Computed values

Formula  Symmetry  Method  Width of hyperbolic range [eV]  Mean interband ε2 from 800 to 2500 nm
Sr2Ni4SnSb3  P-4m2  r2SCAN  0.00  24
Ta4Nb3Rh  P4/mmm  r2SCAN  0.00  57
Y2RuGa  P4/mmm  r2SCAN  0.00  20
Ca5Pt2Ag2  Cmce  r2SCAN  0.00  33
Sr2Ag2Al  Fdd2  r2SCAN  0.00  33
Sr3Ni4Zn2  C2/m  r2SCAN  0.00  28
Y2CuAuAl6  P4mm  r2SCAN  0.00  37
Sr3Zn9In2  Immm  r2SCAN  0.00  50